First-principles data

compound  case  method  remark  common logarithm of the net per-site reaction rate in s⁻¹ at 150 °C, competition from other reactions ignored  common logarithm of the net per-site reaction rate in s⁻¹ at 250 °C, competition from other reactions ignored  common logarithm of the net per-site reaction rate in s⁻¹ at 350 °C, competition from other reactions ignored
amorphous SiO2 with 4.1 OH per nm²  reaction [C11H19O2]* + Ru(tmm)(CO)3 → [C11H19O2]Ru(tmm)(CO)2* + CO (Ru(tmm)(CO)3 = tricarbonyl(trimethylenemethane)ruthenium) at a full inhibitor layer of 2,2,6,6-tetramethyl-3,5-heptanedione (enol) (bound by Hthd + OH* → C11H19O2* + H2O; 1.4 per nm²), 1.45 nm² cell, gas at 10 Pa  transition-state theory on optB88-vdW//r²SCAN+rVV10  not checked against measurements; an unconfirmed saddle; one patch of a glass that a learned potential made; the reference layer relaxed to a lower form; the slab has a lower form; with estimated vibrations  -21.8  -18.0  -15.4